Simulation summary

When amorphous ZrAlHfNbOx (Zr:Al:Hf:Nb = 50:28:16:6) is calculated with r²SCAN with HSE06's shift (remark: a learned potential made the glass), the theoretical Tauc gap is 4.71 eV and the refractive index at 633 nm is 2.093.

When amorphous HfZrTaOx (Hf:Zr:Ta = 37:36:27) is calculated with r²SCAN with HSE06's shift (remark: a learned potential made the glass), the theoretical Tauc gap is 4.95 eV and the refractive index at 633 nm is 2.142.

When amorphous Si-Mg-O-N (cation ratio Si:Mg = 72:28, N/(N+O) = 0.4) is calculated with r²SCAN with HSE06's shift (remark: a learned potential made the glass), the theoretical Tauc gap is 5.13 eV and the refractive index at 633 nm is 1.754.

We ran r²SCAN with HSE06's shift on amorphous Al72Sr17Si11 oxynitride with 45% N (remark: a learned potential made the glass) and found that its theoretical Tauc gap is 4.14 eV and its refractive index at 633 nm is 1.859.

When amorphous Ag9Se91 is calculated with r²SCAN with HSE06's shift (remark: a learned potential made the glass; this method failed a lab check: Tauc gap, between like materials), the theoretical Tauc gap is 1.06 eV.

We ran r²SCAN with HSE06's shift on amorphous Al-Mg-Sr-O-N (cation ratio Al:Mg:Sr = 61:23:16, N/(N+O) = 0.47) (remark: a learned potential made the glass) and found that its theoretical Tauc gap is 3.56 eV and its refractive index at 633 nm is 1.906.

We ran r²SCAN with HSE06's shift on amorphous Ge–Sb–Te–Se (6 at.% Ge, 29 at.% Sb, 45 at.% Te and 20 at.% Se) (remark: a learned potential made the glass; this method failed a lab check: Tauc gap, between like materials) and found that its theoretical Tauc gap is 0.776 eV.

When amorphous B67Si33 oxide is calculated with r²SCAN with HSE06's shift (remark: a learned potential made the glass), the theoretical Tauc gap is 8.18 eV and the refractive index at 633 nm is 1.445.

We ran r²SCAN with HSE06's shift on amorphous hafnium silicon oxide (Hf₀.₈₃Si₀.₁₇O₂) (remark: a learned potential made the glass) and found that its theoretical Tauc gap is 5.57 eV and its refractive index at 633 nm is 2.006.

We ran r²SCAN with HSE06's shift on amorphous Ge34Se41Te25 (remark: a learned potential made the glass; this method failed a lab check: Tauc gap, between like materials) and found that its theoretical Tauc gap is 0.872 eV.

We ran r²SCAN with HSE06's shift on amorphous Si-B-Ba-O-N (cation ratio Si:B:Ba = 70:23:7, N/(N+O) = 0.65) (remark: a learned potential made the glass) and found that its theoretical Tauc gap is 4.67 eV and its refractive index at 633 nm is 1.825.

We ran r²SCAN with HSE06's shift on amorphous Hf-Y-La-Si-O-N (cation ratio Hf:Y:La:Si = 31:29:26:14, N/(N+O) = 0.19) (remark: a learned potential made the glass) and found that its theoretical Tauc gap is 4.00 eV and its refractive index at 633 nm is 2.094.

When amorphous Hf-Sc-Zr-O-N (cation ratio Hf:Sc:Zr = 74:19:7, N/(N+O) = 0.38) is calculated with r²SCAN with HSE06's shift (remark: a learned potential made the glass), the theoretical Tauc gap is 3.50 eV and the refractive index at 633 nm is 2.392.

We ran r²SCAN with HSE06's shift on amorphous Si91Al9 oxide (remark: a learned potential made the glass) and found that its theoretical Tauc gap is 7.50 eV and its refractive index at 633 nm is 1.478.

When amorphous Hf-Al-O-N (cation ratio Hf:Al = 61:39, N/(N+O) = 0.24) is calculated with r²SCAN with HSE06's shift (remark: a learned potential made the glass), the theoretical Tauc gap is 4.13 eV and the refractive index at 633 nm is 2.112.

We ran r²SCAN with HSE06's shift on amorphous Al48Hf28Si24 oxide (remark: a learned potential made the glass) and found that its theoretical Tauc gap is 6.16 eV and its refractive index at 633 nm is 1.747.

When amorphous SiCaAlOx (Si:Ca:Al = 71:21:8) is calculated with r²SCAN with HSE06's shift (remark: a learned potential made the glass), the theoretical Tauc gap is 6.70 eV and the refractive index at 633 nm is 1.545.

When amorphous Ge–Te–S (19 at.% Ge, 35 at.% Te and 46 at.% S) is calculated with r²SCAN with HSE06's shift (remark: a learned potential made the glass; this method failed a lab check: Tauc gap, between like materials), the theoretical Tauc gap is 1.03 eV.

When amorphous ZrNbLaOx (Zr:Nb:La = 52:33:15) is calculated with r²SCAN with HSE06's shift (remark: a learned potential made the glass), the theoretical Tauc gap is 4.44 eV and the refractive index at 633 nm is 2.179.

We ran r²SCAN with HSE06's shift on amorphous Si84Ba6Al5B5 oxynitride with 22% N (remark: a learned potential made the glass) and found that its theoretical Tauc gap is 5.65 eV and its refractive index at 633 nm is 1.611.

We ran r²SCAN with HSE06's shift on amorphous TaSiLaOx (Ta:Si:La = 74:14:12) (remark: a learned potential made the glass) and found that its theoretical Tauc gap is 4.77 eV and its refractive index at 633 nm is 2.016.

We ran r²SCAN with HSE06's shift on amorphous Ge–Sb–Te–Se (25 at.% Ge, 20 at.% Sb, 24 at.% Te and 31 at.% Se) (remark: a learned potential made the glass; this method failed a lab check: Tauc gap, between like materials) and found that its theoretical Tauc gap is 0.812 eV.

When amorphous ZrTaHfOx (Zr:Ta:Hf = 71:23:6) is calculated with r²SCAN with HSE06's shift (remark: a learned potential made the glass), the theoretical Tauc gap is 4.96 eV and the refractive index at 633 nm is 2.169.

When amorphous LaYTiOx (La:Y:Ti = 61:20:19) is calculated with r²SCAN with HSE06's shift (remark: a learned potential made the glass), the theoretical Tauc gap is 4.69 eV and the refractive index at 633 nm is 2.087.

We ran r²SCAN with HSE06's shift on amorphous AlSiNbTaOx (Al:Si:Nb:Ta = 52:27:13:8) (remark: a learned potential made the glass) and found that its theoretical Tauc gap is 4.61 eV and its refractive index at 633 nm is 1.729.

We ran r²SCAN with HSE06's shift on amorphous Hf51Ta36Al13 oxide (remark: a learned potential made the glass) and found that its theoretical Tauc gap is 4.79 eV and its refractive index at 633 nm is 2.072.

We ran r²SCAN with HSE06's shift on amorphous TiLaZrSiOx (Ti:La:Zr:Si = 35:32:18:15) (remark: a learned potential made the glass) and found that its theoretical Tauc gap is 4.58 eV and its refractive index at 633 nm is 2.085.

We ran r²SCAN with HSE06's shift on amorphous aluminum strontium oxide (Sr/(Al+Sr) = 0.17) (remark: a learned potential made the glass) and found that its theoretical Tauc gap is 5.39 eV and its refractive index at 633 nm is 1.670.

When amorphous SiTiOx (Si:Ti = 92:8) is calculated with r²SCAN with HSE06's shift (remark: a learned potential made the glass), the theoretical Tauc gap is 5.07 eV and the refractive index at 633 nm is 1.511.

When amorphous Si24Ge17Se59 is calculated with r²SCAN with HSE06's shift (remark: a learned potential made the glass; this method failed a lab check: Tauc gap, between like materials), the theoretical Tauc gap is 1.71 eV.

We ran r²SCAN with HSE06's shift on amorphous Si59B41 oxynitride with 52% N (remark: a learned potential made the glass) and found that its theoretical Tauc gap is 5.20 eV and its refractive index at 633 nm is 1.729.

We ran r²SCAN with HSE06's shift on amorphous AlNbOx (Al:Nb = 71:29) (remark: a learned potential made the glass) and found that its theoretical Tauc gap is 4.28 eV and its refractive index at 633 nm is 1.905.